DFT results

tetragonal LaPd₄Sb₂ (P4₂/mnm)
functional: Eliashberg theory (on r²SCAN's linear response, with PBEsol's spin-orbit correction)
product λ⟨ω²⟩ of EPC constant and mean square phonon frequency in r2SCAN, with any SOC correction: 59 meV²
ω_log (r2SCAN, with any SOC correction): 9.8 meV

Ba3IrO6 (C2/m)
functional: r²SCAN, with HSE06's ε∞
frequency of the highest optical mode at the Γ point (LO–TO splitting included): 722 cm⁻¹
Δn(0): 0.765

orthorhombic Ca₃Ag₄Ga₄ (Immm), ISPIN = 1
functional: r²SCAN
V/N: 21.4 Å^3/atom

CaPd2Si (Pnma), (110) surface
functional: r²SCAN
vacuum work function: 3.64 eV

hexagonal Ta₃Te₄ (P6₃/m)
functional: derived from Eliashberg theory (on r²SCAN's linear response, with PBEsol's spin-orbit correction)
depairing current density Jd of the defect-free crystal: 7.3 MA/cm²

hexagonal Nb₄Cu₃ (P6/mmm)
functional: r²SCAN
300 K resistivity of 8-nm-wide square nanowires from r2SCAN, corrected for spin-orbit interaction where applicable: 27.9 μΩ-cm
Drude relaxation time at room temperature (r2SCAN, with any spin-orbit correction): 6.4 fs
phonon-limited resistivity at 77 K from the Ziman formula (r2SCAN, including any spin-orbit correction): 6.87 μΩ-cm
ħω_p (r2SCAN, incl. any SOC correction): 4.18 eV
temperature coefficient of the phonon-limited resistivity at room temperature (r2SCAN, with any spin-orbit correction): 0.361 % per K
resistivity anisotropy ρ_max/ρ_min: 2.93

NaGaTe2 (I4/mcm)
functional: r²SCAN+rVV10, at 300 K with vibrations
r2SCAN volume at room temperature including vibrational effects: 29.09 Å^3/atom

cubic ordered In₀.₇₅Al₀.₂₅Sb (P-43m)
functional: HSE
E_form: -0.23 eV per atom

tetragonal Ag₂MgSiSe₄ (I-4), temperature: 600, bands: hse06, carriers: electrons, doping: 19
functional: r²SCAN's bands fitted to HSE06's (with spin-orbit coupling)
band-gap energy of the bands employed, from HSE06 with spin-orbit coupling (SOC): 2.15 eV

SrNiAl4 (Cmcm)
functional: r²SCAN
E_form: -0.36 eV per atom

rhombohedral Ni₆O₇ (R-3)
functional: r²SCAN
theoretical density: 6.34 g/cm^3
energy relative to the most stable decomposition products: 67 meV/atom
atomisation energy per atom: 4.76 eV per atom
DOS(EF): 0.07 per eV per atom

(100)-oriented orthorhombic MgZn₂Se₃ surface (Cmc2₁)
functional: r²SCAN+rVV10
IP: 6.41 eV